First-principles data

## a-Si3N4 slab terminated by NH2 (4.3 nm⁻²) and NH (4.3 nm⁻²), reaction N-H* + Hf(NMe2)4 → N-Hf(NMe2)3* + HNMe2 (Hf(NMe2)4 = tetrakis(dimethylamido)hafnium) at a full inhibitor layer of dichlorodimethylsilane (bound by SiMe2Cl2 + H* → SiC2H6Cl* + HCl; 2.6 per nm²), surface cell area 1.16 nm², p = 10 Pa
transition-state theory on rev-vdW-DF2//r2SCAN+rVV10 results
remark: not checked against measurements; its edge-sharing tetrahedra may be unusually reactive; one patch of a glass that a learned potential made; the slab has a lower form; with estimated vibrations
Arrhenius activation energy of the reaction from the adsorbed state (250 °C): 1.86 eV
log10 of the rate constant of the reaction from the adsorbed state in s⁻¹ (250 °C): -9.4
log10 of the reaction probability per collision (250 °C): -23.3

## gas-phase reaction HfI4 + SiH3OSiOSiH3 → Hf(SiI(OSiH3)2)I3, second reactant: a molecular model of a twofold Si, which is a silylene; surface modeled: silica
collision-limit rate theory on ωB97M-V//ωB97X-D3(BJ) results
remark: not checked against measurements; no saddle was found, and the real rate may be far lower; the new group bends back onto the metal, which a surface may not allow; one step's saddle wasn't found in DFT; the bond is only partly broken in the product
log10 of an upper bound on the reaction probability per collision (200 °C, high-pressure limit): -0.3
log10 of an upper bound on the reaction probability per collision (300 °C, high-pressure limit): -1.0
log10 of an upper bound on the reaction probability per collision (400 °C, high-pressure limit): -1.7

## α-quartz SiO2 (P3221), Fe on Si's site, net spin 3 μB at charge +1 and 4 μB at charge 0
HSE06 results
mass-weighted displacement ΔQ between the charge states (+1/0): 2.24 amu^½ Å
largest displacement of an atom between the charge states (+1/0): 0.20 Å

## fragmentation of surface-bound MoO2(NH2)Cl2 into surface-bound MoO2Cl2 and NH2 on the (001) face of beta-Mo2N terminated by molybdenum and nitrogen
optB88-vdW//rev-vdW-DF2 results
remark: this method puts whole depositions too far uphill
reaction energy (each species adsorbed separately): -0.70 eV

## clean ruthenium (0001) surface, reaction HfI4 → HfI3* + I* at a full inhibitor layer of aniline (bound by aniline → C6H6N* + ½ H2; 1.9 per nm²), surface cell area 1.57 nm², p = 10 Pa
transition-state theory on r2SCAN+rVV10 results
remark: not checked against measurements; an unconfirmed saddle; the inhibitors move aside, over an unknown barrier; with estimated vibrations
log10 of the reverse rate constant in s⁻¹ (250 °C): 11.9
log10 of the reaction probability per collision (250 °C): 0.0

## aqueous cleavage of the In-O bond of In(OH)2(H2O)-OGa(OH)2(H2O) (a cluster model of an oxide of In, Ga, Zn or Sn, such as IGZO or ITO) by HF with H3O⁺, microsolvated by 3 additional H2O, c(preassociated etchant) = 1 mol/L, entering ligand first adds to the metal center
ωB97M-V/C-PCM//B3LYP-D4 results
remark: this method missed its lab check; the change with temperature is unreliable; the metal has fewer neighbors than in many solids, so may react far more easily than its film; the metal may hold too few waters; ωB97M-V's barriers on metals are below measured ones; forms with a further bridge, which can be much lower, were left out
log10 of the Eyring rate per bond in s⁻¹ (80 °C, 1 mol/L of preassociated etchant): 3.2

## β-Sn (311) twin GB
PBEsol results
remark: the same calculation in r2SCAN missed its lab check; may depend on the cell's size; the boundary is a wide layer
grain boundary energy: 0.339 J/m²

## interstitial Co atom in porous organosilicate glass (SiCOH) with two methyls per three Si atoms, charge state -1, EF at midgap, averaged over the lowest-energy site of each cell
PBEsol on r2SCAN geometries results
remark: not checked against measurements; the glass is a bond-switching model
solution energy (against bulk Co): 6.05 eV
solution energy (against a free Co atom): 0.23 eV

## clean molybdenum (110) surface, reaction C4H10O3P* + H2O → BuPO3H2 + OH* at a full inhibitor layer of butylphosphonic acid (bound by BuPO3H2 → PC4H10O3* + ½ H2; 5.9 per nm²), 1.54 nm² of surface per supercell
rev-vdW-DF2//r2SCAN+rVV10 results
remark: r2SCAN+rVV10 missed its lab check on layers' densities and losses; a higher saddle may lie on the way; includes a rearrangement of the surface; other bonds change too
activation barrier (from the adsorbed state): 0.77 eV

## ZnO (P6_3mc), Te on O's site at the inversion domain boundary of the type IDB* on (10-10), in the q = 0 charge state
r2SCAN results
remark: not checked against measurements
segregation energy (on the site nearest the fault plane, negative if bound): 0.056 eV
segregation energy (on the lowest site near the fault, negative if bound): -0.021 eV

## amorphous Ga-Zn oxide (Ga:Zn = 2:1), O atom (neighbours Ga at 1.87 Å (which has 3 O), Ga at 1.95 Å (5 O), Zn at 2.10 Å (4 O), Ga at 2.20 Å (5 O); 2.94 Å from the defect) at an O vacancy (charge +1; the missing O was bonded to 2 Ga and 2 Zn; nearest metals Ga at 1.8 Å, Ga at 2.0 Å, Zn at 2.5 Å, Zn at 2.5 Å and Zn at 2.8 Å)
r2SCAN results
remark: a learned potential made the glass; this form is never the stable one in HSE06
net s spin on the atom (in its PAW sphere): 0.006 electrons
net p spin on the atom (in its PAW sphere): 0.050 electrons

## ZnInGaO4 (R3m), S on O's site, on the 3a site with 1 Ga + 3 Zn neighbours at a mean 1.98 Å
r2SCAN with HSE06 band edges results
remark: such peaks were too low in GaN
emission peak if radiative (electron capture at charge +1): 1.61 eV